Simulation summary

* interstitial H atom close to the interface of amorphous SiO$_2$ with single-layer MoS$_2$, 7.7 Å into the amorphous SiO2 from interface 2, bonded to 1 O at charge +1, bonded to 1 Si at charge -1: TASK (remark: one site in one model; one charge is only metastable; the same calculation in HSE06 missed its lab check) ε(+1/0) − E$_{VBM}$ (monolayer MoS$_2$) 2.26 eV
* α-quartz SiO$_2$, C–F complex (C$_{\mathrm{O}}$–F$_{\mathrm{O}}$), net spin 1 μB at charge 0 and 0 μB at charge -1: HISS (remark: this method missed its lab check) (0/1-) charge transition level above the VBM 5.27 eV, (0/1-) charge transition level below the CBM 3.71 eV
* rhodium silicide RhSi (Pnma, No. 62), diffusion of interstitial C: PBEsol on rescaled r²SCAN geometries (remark: not checked against measurements) migration barrier for 3D diffusion without ZPE correction 1.21 eV, E$_m$ for 3D diffusion (incl. r2SCAN ZPE) 1.18 eV
* amorphous In-Ga-Zn oxide (In:Ga:Zn = 1:3:6), O atom (bonded to 1 In, 1 Ga and 1 Zn; 2.93 Å from the defect) at an O vacancy (charge 0; the missing O was bonded to 2 Ga and 1 Zn; nearest metals Ga at 1.5 Å, Ga at 1.6 Å, Zn at 2.4 Å, Ga at 3.3 Å and Zn at 3.5 Å): DFT-r2SCAN (remark: not checked against measurements; a learned potential made the glass; with the core hole its sign may differ) ΔE$_B$(O 1s, initial state) with respect to the pristine-film O average -0.24 eV, ΔE$_B$(O 1s, initial state) with respect to the same site in the defect-free cell -0.04 eV
* the gas-phase dissociative electron attachment e⁻ + CoCp(PF3) → CoCp⁻ + PF3: r²SCAN-D4//ωB97X-D3(BJ) (remark: not checked against measurements; a structure keeps a stray imaginary mode) thermochemical reaction threshold ΔE(0 K) 1.31 eV
* MgF2(110), ligand transfer F* + SOCl2 → Cl* + SOFCl, which hands Cl to a top Mg atom (originally bonded to 5 F), 1.58 nm² cell: RPBE//r²SCAN+rVV10 (remark: r2SCAN+rVV10 missed its lab check on barriers; a lower path may exist; the product has a lower form) E$_a$,overall (largest rise from any state to a later one, incl. desorption) 1.38 eV
* stack of 6 WS$_2$ monolayers in AbA BcB CaC BcB CaC BcB order, sites lettered from the bottom, anions in capitals: rev-vdW-DF2 with spin-orbit coupling (remark: not checked against measurements) layer-projected weight of the conduction band minimum (CBM) on layer 5 from the bottom 10 %, layer-projected weight of the conduction band minimum (CBM) on layer 6 from the bottom 5 %
* an N vacancy near the interface of HfO2 on GaN(0001), 1.5 Å into the GaN from interface 1, the Ga face, (0001), of GaN against HfO2, at a site bonded to 4 Ga: HISS (remark: one site in one model; not converged with the cell's size; the same calculation in HSE06 missed its lab check) defect effective U parameter centered on charge state -1 1.19 eV, defect effective U parameter centered on charge state -2 0.02 eV
* Si$_2$CN$_4$ (Aea2, No. 41), Pt at the Si position (Pt$_{\mathrm{Si}}$): DD-RSH-CAM (remark: spin-orbit coupling matters here, and is left out; less sure for a partly filled d or f shell; the carriers may be the host's own; a charge may not be stable) (2-/3-) charge transition level above the VBM 5.80 eV, (2-/3-) charge transition level below the CBM 1.66 eV, (3-/4-) charge transition level above the VBM 6.59 eV, (3-/4-) charge transition level below the CBM 0.86 eV
* Hf-Al compound HfAl (Cmcm, No. 63), single additional Hf atom, having taken the site of one Al, which it pushed off: PBEsol + dilute-defect thermodynamics (remark: not checked against measurements; may depend on the cell's size) effective defect formation energy in the stoichiometric compound at low temperature 3.86 eV
* tungsten carbide WC (P-6m2, No. 187), F at a vacancy trap on the C sublattice, F next to 6 W and 8 C: RPBE on rescaled r²SCAN geometries (remark: not checked against measurements) E$_b$ of interstitial F to the vacancy (no ZPE, E$_b$ > 0 for attraction) 4.24 eV, E$_b$(F–vacancy) for interstitial F (positive = bound, incl. r²SCAN ZPE) 4.30 eV
* (001) superlattice composed of the perovskites SrTiO$_3$ and SrHfO$_3$, 1 and 3 cation planes in turn, stress-free, space group Pc, pseudocubic axes a ≤ b, single domain at 0 K and fixed strain: r²SCAN+rVV10 with PBEsol's Born charges and ε∞ (remark: not checked against measurements; the cell is polar, so this may be a frozen ferroelectric's response; omits the quantum motion that keeps real SrTiO3 non-polar) finite-field dielectric constant along the stacking direction between ±1 MV/cm 33.9, induced polarisation at 1 MV/cm normal to the layers, in the stiffer sense 2.91 μC/cm2, energy storage density at E = 1 MV/cm perpendicular to the layers, stiffer sense of the field 1.45 J/cm³, field-induced polarisation at E = 1 MV/cm out of plane, softer polarity 2.92 μC/cm2, W$_{st}$ at 1 MV/cm out of plane, in the softer sense 1.46 J/cm³
* amorphous In-Ga-Zn oxide (In:Ga:Zn = 2:1:2), Ga atom (bonded to 5 O; 3.90 Å from the defect) at an O vacancy holding two H (charge +2; as one H on metal and a hydroxyl; the missing O was bonded to 2 In and 1 Zn; nearest metals In at 1.8 Å, Zn at 2.5 Å, Zn at 2.7 Å, In at 2.8 Å and Zn at 3.2 Å): DFT-r2SCAN (remark: not checked against measurements; a learned potential made the glass; the structure isn't a minimum in HSE06; includes a lasting rearrangement of the glass; without the cell's charged background, about 0.2 eV higher per unit of positive charge; with the core hole its sign may differ) ΔE$_B$(Ga 1s, initial state) with respect to the pristine-film Ga average -0.37 eV, ΔE$_B$(Ga 1s, initial state) with respect to the same site in the defect-free cell -0.22 eV
* zircon-type ZrSiO$_4$, P–H complex (P$_{\mathrm{Si}}$–H$_{\mathrm{i}}$), in its lowest form at each charge: DD-r²SCAN (remark: the pair may not be bound; not checked against measurements) (2+/0) charge transition level above the VBM 5.02 eV, dε(+2/0)/dP, referenced to the VBM -3 meV/GPa, shift per unit pressure of the (+2/0) trap depth measured from the conduction band edge, E$_C$ − E$_T$ 30 meV/GPa
* MgZn7Se8 (F-43m), interstitial Ag, an ordered alloy: DD-RSH-CAM (remark: a lower state may be missing; this method missed its lab check) highest stable charge q 1 e, lowest thermodynamically stable charge state 0.00 e
* C (Fd-3m, No. 227), Al–vacancy complex (Al$_{\mathrm{C}}$–V$_{\mathrm{C}}$), net spin 2 μB at charge -1 and 1 μB at charge -2: DFT-r2SCAN (remark: such energies were too low in their lab check) vertical electron photoionization energy of the defect in charge state -2 1.98 eV, photon energy of vertical emission on hole capture at charge -2, if radiative 2.38 eV
* bare MgO(100), ordered monolayer of the sulfonic acid C18H38O3S (R-SO3H → RSO3* + H*, R = octadecyl, H* on a surface anion), 3.25 molecules per nm², 2 per cell: BEEF-vdW on rev-vdW-DF2 geometries (remark: this kind of calculation missed its lab check; such changes were mostly too negative) work function shift relative to the uncoated surface, from the vacuum potential step in the absence of band bending 1.10 eV
* W-doped Σ7 (321)[-111] symmetric tilt grain boundary in fcc Rh, one solute atom per 0.81 nm²: RPBE (remark: only its sign in r2SCAN was checked against measurements) Rice-Wang embrittlement energy per solute atom, signed negative for embrittlers and positive for cohesion enhancers, solute at its lowest-energy site on either fracture surface -0.26 eV
* gaseous CoBr2, name: cobalt dibromide: binary-encounter-Bethe (BEB) theory on Hartree-Fock orbitals with an ωB97M-V threshold (remark: not checked against measurements) total electron ionization cross section at 12 eV 0.211 Å²
* amorphous indium gallium zinc oxide with an atomic ratio of In:Ga:Zn = 4:1:1, H atom (neighbours Zn at 1.64 Å (which has 3 O), In at 1.95 Å (5 O); nearest O at 2.35 and 2.77 Å) at an O vacancy with one H 2.6 Å away (charge -1; as H on metal; the missing O was bonded to 3 In and 1 Zn; the metals nearest to the vacant site are Ga at 1.7 Å, In at 1.7 Å, In at 2.5 Å, In at 2.9 Å and Zn at 3.2 Å): HSE06 on r²SCAN geometries (remark: such values missed their lab check, which had only other elements; a learned potential made the glass; metals trap two of the electrons, and in HSE06 such forms are almost never as stable as charge +1) NQCC C_Q for ²H 0.070 MHz, electric-field-gradient (EFG) asymmetry η 0.18
* Si$_3$H$_8$ on nickel-terminated δ-Ni$_2$Si(100) (axes b < a < c) with a pre-existing CH$_2$CHCH$_2$ coverage of 2.9 per nm², 1.05 nm² cell: RPBE//rev-vdW-DF2 (remark: the same calculation in rev-vdW-DF2 missed its lab check on clean surfaces; the layer rearranges into a higher form than its reference, and a lower one may exist; an adsorbate has partly split; it may split as it lands) surface binding energy of the adsorbate, E$_b$ (negative if bound) -0.30 eV, change in adsorption energy relative to the clean surface (positive = weaker binding) 1.92 eV
* sphalerite (ZnS), Sn at the Zn position (Sn$_{\mathrm{Zn}}$): DD-RSH-CAM (remark: a charge may not be stable) spectral width of the emission at room temperature (h⁺ capture, initial q = +1) 0.49 eV
* BP (F-43m) with S on 6.25% of the P sites (2.7×10²¹ cm⁻³), periodic array of neutral dopants, at the undoped r2SCAN lattice, no spin-orbit coupling: HSE06 on r²SCAN geometries (remark: this method missed its lab check) calculated Δ(E$_C$ − E$_V$) of the pristine host with the same density n of jellium-compensated electrons -0.070 eV, optical mass m$_{opt}$ with the donors replaced by host atoms and jellium at the same free-electron count 0.426 m_0, Drude plasma frequency of the pristine host with the same electron concentration and a uniform compensating background 2.95 eV
* a-SiBCN (8 at.% H, Si$_{28}$B$_{24}$N$_{54}$C$_8$H$_{10}$ supercell), reaction Si-C + CH3OH → Si-OCH3 + H-C of one molecule with one Si-C bond, at one 1.82 Å bond picked for a low transition state, with the attacked Si bonded to 3 N and 1 C, and the leaving C to 1 B and 2 Si at angles of 106° and 133° to the bond: rev-vdW-DF2 on r²SCAN+rVV10 geometries (remark: barely checked against measurements; the glass is a bond-switching model; other bonds change too; this glass's gap and easiest reactions may be those of defects; probably about 0.2 eV too low, to judge by coupled cluster on molecules; the attacked bond doesn't fully break; counted from a lower form of the glass) reaction barrier measured from the free molecule and the empty glass -0.05 eV